When an O atom (bonded to 2 In, 1 Ga and 1 Zn; to 2 In and 1 Ga without the defect; 2.85 Å from the defect) at interstitial H (charge -1; as a hydroxyl; nearest metals In at 2.4 Å, Zn at 2.5 Å, Ga at 2.6 Å, Zn at 2.9 Å and In at 3.0 Å) in amorphous InGaZnO4 is calculated with LAK on r2SCAN geometries (remark: such values missed their lab check; a learned potential made the glass; the structure isn't a minimum in HSE06; it may ionize in a larger cell; metals trap two of the electrons, and in HSE06 such forms are almost never as stable as charge +1), the ¹⁷O quadrupole coupling C_Q (eQV_zz/h) is 3.78 MHz.